Calculated properties

Fe7Ge5O18 in P1; r²SCAN+U+rVV10; largest longitudinal piezoelectric stress coefficient: 0.65 C/m²; largest longitudinal piezoelectric strain coefficient: 4.58 pC/N; largest piezoelectric shear coefficient: 13.3 pC/N; hydrostatic piezoelectric coefficient: 0.8 pC/N; largest transverse coefficient e31,f of a clamped film: 0.78 C/m²
GaMgAgSe3 in I-42d; r²SCAN+rVV10; largest longitudinal piezoelectric stress coefficient: 0.20 C/m²; largest longitudinal piezoelectric strain coefficient: 4.2 pC/N; largest longitudinal piezoelectric voltage coefficient: 54.2 mV m/N; largest piezoelectric shear coefficient: 8.8 pC/N; hydrostatic piezoelectric coefficient: 0.0 pC/N; largest coupling of a longitudinal thickness vibration: 0.6 %